Simulation summary

We ran RPBE//rev-vdW-DF2 on *Ti(CH3)Cl2 → *Ti(CH3)Cl + *Cl on C54-TiSi2(111) (Si-terminated) (remark: a pose that displaces a surface atom is lower) and found that its activation energy from the adsorbed reactant is 0.18 eV.
We ran LAK on r2SCAN geometries on a Ga atom (neighbours O at 1.79, 1.80 and 1.89 Å; nearest metal Ga at 2.91 Å; 1.62 Å from the defect) at an O vacancy (charge +1; the missing O was bonded to 2 Ga and 1 Zn; nearest metals Ga at 1.6 Å, Ga at 1.9 Å, Zn at 2.1 Å, Zn at 3.8 Å and Ga at 3.8 Å) in a-InGaZnO (In:Ga:Zn = 1:3:2) (remark: a learned potential made the glass; this form is never the stable one in HSE06) and found that its s-like net spin within the atom's PAW radius is 0.031 electrons, its p-orbital spin population in the atom's PAW sphere is 0.056 electrons and its d-projected spin population within the atomic PAW sphere is 0.016 electrons.
We ran DD-PBE0 on an interstitial O2 molecule in amorphous Ga2O3 (at a site beside a void where it rests at charge 0 as a triplet O2 molecule, with O bonded to no metal, and O bonded to no metal) (remark: a learned potential made the glass; not checked against measurements, and a related check on crystals missed; one site in one model) and found that its defect correlation energy U_eff is 0.40 eV.
When a Cl atom (bonded to 3 Mo of the surface; one of 2 alike) of reacted Si2Cl6 (split into Cl4Si2 (on O) and 2 × Cl (on Mo)) on half-monolayer (2×1) phase of O in triply coordinated sites on Mo(110) (0.89 nm⁻² coverage) is calculated with r2SCAN ΔSCF on r2SCAN+rVV10 geometries (remark: not checked against measurements; other products may be lower), the Cl 2p3/2 binding energy shift relative to Cl bonded to Si in gas-phase Si2Cl6 (work function of the adsorbate-free surface added) is -2.52 eV, the Cl 2p3/2 XPS shift due to initial-state effects, relative to Si-bound Cl in Si2Cl6 vapor, after adding the work function of the surface without adsorbate is 0.40 eV and the final-state term of ΔBE(Cl 2p3/2) vs. Cl bonded to Si in gas-phase Si2Cl6, after adding the work function Φ of the adsorbate-free surface is -2.92 eV.
We ran HSE06 on r2SCAN geometries on an O atom (bonded to 2 In and 2 Ga; 3.30 Å from the defect) at an O vacancy holding two H (charge +2; as one H on metal and a hydroxyl; the missing O was bonded to 1 In, 1 Ga and 2 Zn; nearest metals Ga at 1.8 Å, Zn at 2.1 Å, In at 2.3 Å, Zn at 2.5 Å and Zn at 3.3 Å) in amorphous InGaZnO4 (cooled at 270 K/ps) (remark: such values missed their lab check; a learned potential made the glass) and found that its C_Q (e²qQ/h) of ¹⁷O is 2.68 MHz.
When the gas-phase reaction Hf(CH3O)3Cp + Si(OH)(NH2)3 → Hf(OSi(NH2)3)(CH3O)2Cp + CH3OH (second reactant: a molecular model of a silanol on nitride; surface modeled: silicon nitride) is calculated with PBE0-D3(BJ)//ωB97X-D3(BJ) (remark: not checked against measurements), the ΔrH(298 K) is -21.4 kJ/mol.
We ran PBEsol on HSE06 geometries on a pair made of the H interstitial and the O interstitial in zinc-blende SiGe (an ordered alloy, charge 0, spin 1/2, about Cs symmetry, nucleus: Si with 4 Ge at 2.40 Å, 5.98 Å from the atom with the most spin) (remark: this charge is never the stable one) and found that its atomic spin population (Voronoi partitioning) is 0.024 electrons.
We ran r2SCAN+rVV10 on Pt(MeCp)Me3 adsorbed on chlorinated monoclinic HfO2(-111), with 2.3 terminal Cl and 6.9 bridging Cl per nm² (undissociated, 0.76 molecules/nm²) (remark: not checked against measurements) and found that its Ead (negative values indicate attraction to the surface) is -0.61 eV.
When CN* → C* + N* on Ru(10-11) is calculated with RPBE//rev-vdW-DF2, the activation energy from the adsorbed reactant is 1.27 eV.
We ran harmonic transition-state theory on optB88-vdW//rev-vdW-DF2 on the reaction CH2CHCHCHO* + O* → CH2CHCHCO* + OH* on Rh(111) (remark: the same calculation in rev-vdW-DF2 missed its lab check on barriers) and found that its common logarithm of the rate constant of the forward reaction in s⁻¹ per site, at 200 °C and unit coverages is -0.5, its common logarithm of the rate constant of the forward reaction in s⁻¹ per site, at 300 °C and unit coverages is 1.9, its common logarithm of the rate constant of the forward reaction in s⁻¹ per site, at 400 °C and unit coverages is 3.6 and its log₁₀(k_−1/s⁻¹), reverse step, per site with θ = 1 for each reacting adsorbate, T = 300 °C is 1.9.
We ran r²SCAN on Mn in solid solution in TaC (No. 225) (rich limits from the elemental reference phases or the onset of spontaneous vacancy formation, neglecting secondary compound phases) (remark: this method missed its lab check) and found that its Q (V_C mechanism, equilibrium, Ta-rich, from the most stable site) is 5.78 eV and its equilibrium activation energy for diffusion by the C vacancy mechanism, relative to its most stable site (C-rich limit) is 7.67 eV.
We ran rev-vdW-DF2 on Ni/Si-terminated NiSi(111) with one Si atom in the outermost plane replaced by In (axis convention b < a < c) (remark: this method missed its lab check on pure metals) and found that its substitution energy E_sub with InH3 gas minus 3/2 H2 as the In reservoir and solid Si as the Si reservoir is -2.06 eV and its ΔE_seg (this site minus the equivalent site at 4.9 Å depth) is -1.25 eV.
When the reaction N-[C2H6ClSi]* + Hf(NMe2)4 → N-Hf(NMe2)3* + [C2H6ClSi]NMe2 (Hf(NMe2)4 = tetrakis(dimethylamido)hafnium) at a full inhibitor layer of dichlorodimethylsilane (bound by SiMe2Cl2 + H* → SiC2H6Cl* + HCl; 2.6 per nm²) on amorphous Si3N4 with 4.3 NH2 and 4.3 NH per 100 Å² of surface (supercell area 1.16 nm², p_gas = 10 Pa) is calculated with transition-state theory on optB88-vdW//r2SCAN+rVV10 (remark: not checked against measurements; from a constrained structure, not a true saddle; its edge-sharing tetrahedra may be unusually reactive; one patch of a glass that a learned potential made; the slab has a lower form; with estimated vibrations), the base-10 logarithm of the unimolecular rate constant from the adsorbed state in s⁻¹ at 250 °C is -36.8.
We ran DD-PBE0 on r2SCAN+rVV10 geometries on the rutile polymorph of TiO2 (C2/m film, (111) orientation, epitaxially clamped to RhO2) (remark: not checked against measurements; its symmetry isn't settled) and found that its calculated Eg is 3.07 eV.
We ran transition-state theory on rev-vdW-DF2//r2SCAN+rVV10 on the reaction butanal → C4H7O* + H* (by C-H scission, on the surface's metal atoms) on TiN (100), bare (supercell area 1.16 nm², p_gas = 10 Pa) (remark: this method missed its lab check on sticking probabilities) and found that its Arrhenius Ea of the reaction from the adsorbed state at 250 °C is 0.92 eV, its base-10 logarithm of the unimolecular rate constant from the adsorbed state in s⁻¹ at 250 °C is 4.7, its common logarithm of the rate coefficient for the reverse process (per second) at 250 °C is 4.9 and its log10 of the reaction probability at 250 °C is -3.0.
We ran r2SCAN+rVV10 on the etch step *OH + *OH → *O + H2O(g) (H2O forming from OH and a neighbouring OH; once the site has reacted with 2 HF) on (110)-oriented rutile TiO2 with a bare surface (A = 1.15 nm² per surface cell) (remark: not checked against measurements; sensitive to the slab's thickness; the initial surface may have a lower form) and found that its ΔE_rxn (to separated products) is 2.21 eV and its reaction energy with the products still adsorbed is 0.51 eV.
When Si-N bond scission by aqueous HF in Si(NH2)(OH)2-N(SiH3)2 (a model cluster for Si3N4) (3 extra explicit H2O, [etchant] = 1 M, associative pathway) is calculated with B3LYP-D4/C-PCM (remark: this method missed its lab check; probably overstates the barrier, as another protonated group would leave first; a lower path may exist; ωB97M-V's Si-N barriers are far below those from measured etch rates), the rise in G at 25 °C evaluated between the same two points as the ωB97M-V barrier is 70.1 kJ/mol.
We ran rev-vdW-DF2 on Nb(CH3)3Cl2(a) + Si(a) → Nb(CH3)3Cl(a) + SiCl(a) on NbSi2(10-12) (Si-terminated) (remark: the saddle has no imaginary mode on a rigid slab) and found that its Nb-Cl bond length in the transition state (breaking bond) is 2.61 angstrom, its transition-state Cl–Si distance for the bond being formed is 2.50 angstrom, its transition-state net Bader charge of the adsorbate is -1.14 e and its ZPE correction to Ea,fwd is -0.01 eV.
When bis(2,4-dimethylpentadienyl)ruthenium adsorbed on AlN(0001) with 3/4 ML NH2 and 1/4 ML NH3 on the top-layer Al atoms (slab cell with a surface area of 1.00 nm²) is calculated with transition-state theory on optB88-vdW//r2SCAN+rVV10 (remark: not checked against measurements; the polar slab has an unscreened field), the activation energy for molecular desorption from the Arrhenius equation at 250 °C is 0.76 eV, the base-10 logarithm of the rate constant for desorption of the intact molecule in s⁻¹ at 150 °C is 8.3, the base-10 logarithm of the rate constant for desorption of the intact molecule in s⁻¹ at 250 °C is 10.0, the base-10 logarithm of the rate constant for desorption of the intact molecule in s⁻¹ at 350 °C is 11.2 and the base-10 logarithm of the rate constant for desorption of the intact molecule in s⁻¹ at 450 °C is 12.0.
When solid Sc(C5Me5)2(CH2SiMe3) (CH2SiMe3 has SMILES C[Si](C)(C)[CH2-]) (crystal of discrete molecules packed in P21/c, 4 f.u. in the primitive cell) is calculated with r2SCAN+rVV10//rev-vdW-DF2 (remark: the same calculation in rev-vdW-DF2 missed its lab check on differences between like compounds), the electronic energy change on sublimation (no vibrational terms) is 144.8 kJ/mol and the sublimation enthalpy at 298 K, estimated as the static lattice energy magnitude minus 2RT is 139.9 kJ/mol.
We ran transition-state theory on optB88-vdW//r2SCAN+rVV10 (no better than guessing on published processes) on the initial uptake of HfI4 after the inhibitor acetylacetone (enol) (100 Pa; a layer with a one-molecule gap in each cell wherever it stays) on bare Ru(0001) vs. a-HfO2 (6.7 OH/nm²) (under 10 Pa of precursor) (remark: r2SCAN+rVV10 missed its lab check on sticking probabilities; first steps on ideal surfaces, not a film's selectivity; one patch of a glass that a learned potential made; the limits are for a further step that takes 1 s or no time; this approach missed its lab check on selectivity; uptake on HfO2 is rough; uptake on Ru(0001) may be too high) and found that its lower limit of log10 of the uptake-rate ratio Ru(0001)/HfO2 at 150 °C is 0.0 and its log10(uptake rate on Ru(0001) / uptake rate on HfO2) at 150 °C, upper limit is 3.1.
When the gas-phase ion-pair formation e⁻ + HfCl2(OMe) → HfCl2⁻ + OCH3⁺ (rearranged) + e⁻ is calculated with r2SCAN-D4//ωB97X-D3(BJ) (remark: not checked against measurements), the 0 K thermochemical limit for the reaction is 11.51 eV.
We ran PBEsol Born charges on the cell's unreacted O-H bonds (4, held in place) around the step O-H* + SiMe2(NMe2)2 → O-SiMe(NMe2)2* + CH4 on (101)-oriented alpha-cristobalite SiO2 with 4.9 Q3 Si-OH surface sites per nm² (A_cell = 1.6 nm²) (remark: not checked against measurements; rough, from few k-points) and found that its summed IR stretch intensity (before the step, E ⊥ surface) is 24 km/mol.
We ran RPBE on oxygen vacancy near the a-Al2O3/a-InGa3Zn2O8 interface (1.1 Å into the amorphous InGa3Zn2O8 from interface 1, total charge 0, reaction: the O vacancy + H2 → 2 H on its cations) (remark: one path at one site in one model; not checked against measurements) and found that its EIS − E(site⁰) − E(H2, gas) is 0.83 eV, its relative energy of the transition state (zero: separated neutral site and H2 gas molecule) is 1.39 eV and its energy of the reaction-path end point relative to the neutral site and H2 at infinite separation is 0.40 eV.
When Ti on graphene (one adsorbed atom) is calculated with r2SCAN+rVV10 (remark: this method missed its lab check on barriers), the activation energy for adatom hopping along the easiest direction is 0.328 eV.
When the gas-phase dissociative ionization e⁻ + AlMe(AsH3) → Al(AsH3) + CH3⁺ + 2 e⁻ is calculated with PBE0-D3(BJ)//ωB97X-D3(BJ) (remark: not checked against measurements), the 0 K thermochemical limit for the reaction is 12.73 eV.
When the CH2I + Cl channel of gas-phase CH2ClI dissociation is calculated with B2GP-PLYP-D3(BJ)//ωB97X-D3(BJ) (remark: not checked against measurements), the D_0 is 3.28 eV.
We ran GGA-PBEsol on PbHfO3 crystallized in a perovskite lattice (R3c, stress-free, axes apc ≤ bpc ≤ cpc) (remark: the same calculation in r2SCAN+rVV10 missed its lab check; the cell is polar, so this may be a frozen ferroelectric's response) and found that its a-axis soft-mode frequency is 53 1/cm, its soft phonon frequency for polarization along b is 53 1/cm, its wavenumber of the soft transverse optical phonon polarised along c is 53 1/cm, its relative weight of the soft mode in the phonon part of the permittivity (E ∥ a) is 0.31, its soft-mode dielectric strength normalised to the sum over all polar phonons (E ∥ b) is 0.31 and its relative contribution of the soft mode to the lattice dielectric constant along c is 0.32.
We ran r2SCAN-D4//ωB97X-D3(BJ) on the gas-phase dissociative electron attachment e⁻ + MoOI2 → MoI2⁻ + O (remark: not checked against measurements) and found that its 0 K thermochemical limit for the reaction is 3.90 eV.
When randomly placed interstitial N atoms in NiSi2 (Fm-3m) (5.8 per 100 lattice sites) is calculated with r2SCAN on PBEsol geometries (remark: not fully relaxed), the DOS at EF is 0.23 states/(eV atom).
When the gas-phase ligand exchange Al(CH3CH(CH3)O)(CH3)2 + AlCl3 → Al(CH3CH(CH3)O)(CH3)Cl + Al(CH3)Cl2 is calculated with ωB97M-V//ωB97X-D3(BJ) (remark: not checked against measurements), the ΔrH(298 K) is -29.8 kJ/mol, the molar Gibbs energy change on reaction at 100 °C and a pressure of 1 bar is -27.8 kJ/mol, the molar Gibbs energy change on reaction at 200 °C and a pressure of 1 bar is -27.3 kJ/mol, the molar Gibbs energy change on reaction at 300 °C and a pressure of 1 bar is -26.8 kJ/mol and the molar Gibbs energy change on reaction at 400 °C and a pressure of 1 bar is -26.2 kJ/mol.
When the gas-phase reaction P(OEt)3 + H2O → P(OH)(OEt)2 + EtOH is calculated with transition-state theory on r2SCAN-D4//PBE0-D3(BJ) (remark: not checked against measurements; the barrier from the reactants' complex may be much higher), the log10 of the pseudo-first-order rate constant in s⁻¹ at 100 Pa of co-reactant and 200 °C is -13.8, the log10 of the pseudo-first-order rate constant in s⁻¹ at 100 Pa of co-reactant and 300 °C is -11.0 and the log10 of the pseudo-first-order rate constant in s⁻¹ at 100 Pa of co-reactant and 400 °C is -9.0.